Computed values

crystal & symmetry & system & functional & shear modulus G [GPa] & Young modulus [GPa] \\
\hline
PdP2 & C2/c & - & r2SCAN & 66 & 167 \\
Mo6PtZn3N2 & R32 & - & r2SCAN & 116 & 302 \\
Mg$_{11}$Zn$_{4}$ScS$_{16}$ & I4/mmm & - & PBEsol & 50 & 124 \\
Ca$_{5}$Pt$_{3}$ & I4/mcm & - & r2SCAN & 20 & 54 \\
Ba24LaO25 & R-3m & - & r2SCAN & 37 & 95 \\
PrErS$_{3}$ & P2$_{1}$/m & - & r2SCAN & 41 & 104 \\
Hf$_{3}$V$_{11}$C$_{12}$ & R$\bar{3}$ & - & r2SCAN & 170 & 411 \\
Ag$_{8}$BeAl$_{7}$O$_{16}$ & R$\bar{3}$m & - & r2SCAN & 61 & 165 \\
Li$_{3}$Ga$_{3}$As$_{4}$O$_{12}$ & P2$_{1}$2$_{1}$2 & - & r2SCAN & 20 & 54 \\
Pt2Ag2Hg & I4/mmm & no spin & r2SCAN & 39.4 & 109 \\
BiMgTe & R-3m & - & r2SCAN & 9 & 23 \\
CdAl2SiAs4 & I-4 & - & r2SCAN+rVV10 & 39 & 100 \\
Mn$_{2}$Ni$_{2}$Sn$_{3}$ & Pnma & - & r2SCAN & 45 & 116 \\
brannerite-type manganese metavanadate & C2/m & - & r2SCAN+U & 46 & 116 \\
Ga$_{10}$Se$_{13}$ & R3 & - & r2SCAN+rVV10 & 16 & 41 \\
Ti$_{8}$N$_{7}$ & Fm$\bar{3}$m & - & r2SCAN & 151 & 382 \\